{"formula": "BaAuZn2", "sg": "R3m", "xc": "r2SCAN", "volume [Å³ per atom]": 25.3}
{"formula": "Mg3Ni5O8", "sg": "R-3m", "xc": "r2SCAN+U", "dE_g/dP [meV/GPa]": 4.0, "calculated hydrostatic deformation potential of the gap (dE_g/dlnV) [eV]": -0.77, "fractional change in magnetic moment per fractional change in volume": 0.05, "bulk modulus (K) [GPa]": 191}
{"formula": "C5H6ClN3O", "sg": "P21/c", "xc": "r2SCAN+rVV10", "average net Bader charge per C atom [e]": 0.81, "average net Bader charge per H atom [e]": 0.22, "average net Bader charge per O atom [e]": -1.17, "average net Bader charge per N atom [e]": -1.31, "average net Bader charge per Cl atom [e]": -0.25}
{"formula": "CrZrVO6", "sg": "P42nm", "xc": "r2SCAN+U", "n-type DOS effective mass [m_0]": 1.0, "effective DOS Nc (T = 300 K) [cm⁻³]": 2.7e+19, "energy separation to the next conduction band of the same spin [eV]": 0.13, "ΔE from CBM to opposite-spin CBM [eV]": 0.44, "hole mass [m_0]": 3.0, "valence-band density-of-states effective mass [m_0]": 3.9}
{"formula": "Ba3Sr2Mg2Au4", "sg": "P-3m1", "xc": "r2SCAN+rVV10", "bulk resistivity times mean free path along the axis where the product is largest [×10⁻¹⁶ Ω m²]": 46.7}
{"formula": "YTiIrO6", "sg": "C2/c", "xc": "r2SCAN", "Vzz at the Y nucleus [×10²¹ V/m²]": -4.35, "quadrupole asymmetry parameter for yttrium": 0.54, "Vzz at the Ti nucleus [×10²¹ V/m²]": -2.70, "quadrupole asymmetry parameter for titanium": 0.04, "absolute value of the nuclear quadrupole coupling constant of titanium [MHz]": 16.1, "highest nuclear quadrupole resonance frequency of titanium [MHz]": 3.46}
{"formula": "Mg3Pd2Pt2", "sg": "C2/m", "xc": "r2SCAN", "average Bader volume of Mg [Å3]": 5.3, "average Bader volume of Pd [Å3]": 22.4, "average Bader volume of Pt [Å3]": 24.1}
{"formula": "Sc11Ni4Zn9", "sg": "Cmmm", "xc": "r2SCAN", "DOS(EF) [per eV per atom]": 0.60}
{"formula": "Cu3Co(PO4)4", "sg": "Pm", "xc": "r2SCAN+U", "per-atom electron population of the occupied Cu(3d) states": 9.0, "occupied Cu 3d band centre relative to the VBM [eV]": -2.79, "per-atom electron population of the occupied Co(3d) states": 6.8, "occupied Co 3d band centre relative to the VBM [eV]": -5.06, "per-atom electron population of the occupied P(3p) states": 1.0, "occupied P 3p band centre relative to the VBM [eV]": -5.40}
{"formula": "ScFe2C2", "sg": "Fddd", "xc": "r2SCAN", "magnetic polarization J [T]": 0.11, "Fermi-level spin polarization [%]": 1}
{"formula": "CuAs", "sg": "P63/mmc", "xc": "r2SCAN", "imaginary part of the interband dielectric function at 3 eV": 5.3, "imaginary part of the interband dielectric function at 5 eV": 8.3}
{"formula": "TiCoRuZn", "sg": "P4mm", "xc": "r2SCAN", "partial DOS of Ti 3d states at EF per eV and Ti atom": 0.40, "partial DOS of Co 3d states at EF per eV and Co atom": 0.67, "partial DOS of Ru 4d states at EF per eV and Ru atom": 0.49, "partial DOS of Zn 3d states at EF per eV and Zn atom": 0.024}
{"formula": "La2CuPtO6", "sg": "P21/m", "xc": "r2SCAN", "spin-orbit-corrected cohesive energy E_coh [eV atom⁻¹]": 5.66}
{"formula": "TiFeGe2", "sg": "Pbam", "xc": "r2SCAN", "incompressibility [GPa]": 134}
{"formula": "Ta4Ir", "sg": "I4/m", "xc": "r2SCAN", "average net Bader charge per Ta atom [e]": 0.44, "average net Bader charge per Ir atom [e]": -1.75}
{"formula": "MgWF6", "sg": "R-3", "xc": "r2SCAN+U", "mh (∥ ab) [m_0]": 24, "effective mass of holes in the c direction [m_0]": 13}
{"formula": "Ca11Sb10", "sg": "I4/mmm", "xc": "r2SCAN+rVV10", "per-atom electron population of the occupied Sb(5s) states": 1.8, "Sb 5s-band center vs. EF (occupied states) [eV]": -8.94, "per-atom electron population of the occupied Sb(5p) states": 4.5, "Sb 5p-band center vs. EF (occupied states) [eV]": -2.11}
{"formula": "Cs2SnTe3O12", "sg": "R-3m", "xc": "r2SCAN", "splitting of the top two valence bands [eV]": 0.00}
{"formula": "MnTa2Se5", "sg": "Cmcm", "xc": "r2SCAN+rVV10", "volume [Å³ per atom]": 23.2}
{"formula": "Zr3Pt4Zn2", "sg": "C2/m", "xc": "r2SCAN", "nearest-neighbour Pt–Zn distance [Å]": 2.55, "nearest-neighbour Zr–Pt distance [Å]": 2.74}
{"formula": "FrK2Au3Bi2", "sg": "R-3m", "xc": "HSE06", "calculated E_gap [eV]": 1.16}
{"formula": "Ba2MoF8", "sg": "C2/m", "xc": "r2SCAN+U", "magnetic polarization J [T]": 0.12}
{"formula": "Sr2CdAsP", "sg": "Cmc21", "xc": "r2SCAN+rVV10 shifted to the HSE06 gap", "calculated excess of the optical onset over the energy gap [eV]": 0.23, "direct absorption edge (α = 10 μm⁻¹) [eV]": 2.42, "direct optical absorption coefficient α at λ = 589 nm [per μm]": 4.3, "theoretical maximum power conversion efficiency of a 0.5 μm thick solar cell from direct absorption [%]": 25.7}
{"formula": "CrZrF6", "sg": "I4/mmm", "xc": "GW (G0W0@r2SCAN)", "calculated E_gap [eV]": 4.93}